Calculated properties

We ran r2SCAN with spin–orbit coupling on C13H9FN2O4 (space group P21, no. 4) and found that its valence spin splitting is 0.00 meV and its conduction spin splitting is 0.00 meV. When C16H12N2O8Zn (space group Fdd2, no. 43) is calculated with r2SCAN with spin–orbit coupling, the valence spin splitting is 1 meV and the conduction spin splitting is 0.00 meV. We ran r2SCAN with spin–orbit coupling on As9Ba11In (space group Iba2, no. 45) and found that its valence spin splitting is 0.00 meV, its valence spin splitting coefficient α is 0.08 eV Å and its conduction spin splitting is 7 meV. When AcBrClH (space group R3m, no. 160) is calculated with r2SCAN with spin–orbit coupling, the valence spin splitting is 140 meV and the conduction spin splitting is 0.00 meV.